hexagonal Ti6BeSb2 (#189)
functional: DFT (r2SCAN)
imaginary dielectric function ε2 (interband only) at 0.5 eV: 36
imaginary dielectric function ε2 (interband only) at 0.75 eV: 46
imaginary dielectric function ε2 (interband only) at 1 eV: 39
imaginary dielectric function ε2 (interband only) at 1.25 eV: 28
imaginary dielectric function ε2 (interband only) at 1.5 eV: 28
imaginary dielectric function ε2 (interband only) at 2 eV: 19

monoclinic RhAu5 (#8)
functional: DFT (r2SCAN)
mean Rh Bader volume: 15.3 Å^3
mean Au Bader volume: 17.3 Å^3